{"compound": "bare (110) face of tungsten", "system": "reaction Hf(NMe2)4 → Hf(NMe2)3* + NMe2* (Hf(NMe2)4 = tetrakis(dimethylamido)hafnium) at a full inhibitor layer of butanethiol (bound by BuSH → C4H9* + S* + ½ H2; 2.7 per nm²), 1.48 nm² cell", "method": "r2SCAN+rVV10", "remark": "the inhibitors move aside, over an unknown barrier", "Hf–N distance between the reacting atoms in the transition state [Å]": 3.12, "N–W distance between the reacting atoms in the transition state [Å]": 2.10}
{"compound": "bare (0001) face of ruthenium", "system": "reaction Hf(NMe2)4 → Hf(NMe2)3* + NMe2* (Hf(NMe2)4 = tetrakis(dimethylamido)hafnium) at a full inhibitor layer of CF3COOH (bound by CF3COOH → C2O2F3* + ½ H2; 6.3 per nm²), less one molecule per cell,, 1.57 nm² cell", "method": "r2SCAN+rVV10", "remark": "the inhibitors move aside, over an unknown barrier", "Hf–N distance between the reacting atoms in the transition state [Å]": 3.07, "N–Ru distance between the reacting atoms in the transition state [Å]": 3.15}
{"compound": "bare Cu(111)", "system": "reaction HfCp(NMe2)3 → Hf(C5H5)(NMe2)2* + NMe2* (HfCp(NMe2)3 = (cyclopentadienyl)tris(dimethylamido)hafnium) at a full inhibitor layer of diethyl sulfide (bound by Et2S → C4H9S* + ½ H2; 2.7 per nm²), less one molecule per cell,, 1.48 nm² cell", "method": "r2SCAN+rVV10", "remark": "an unconfirmed saddle; the inhibitors move aside, over an unknown barrier", "Hf–N distance between the reacting atoms in the transition state [Å]": 3.07, "Hf–Cu distance between the reacting atoms in the transition state [Å]": 2.99, "N–Cu distance between the reacting atoms in the transition state [Å]": 1.98}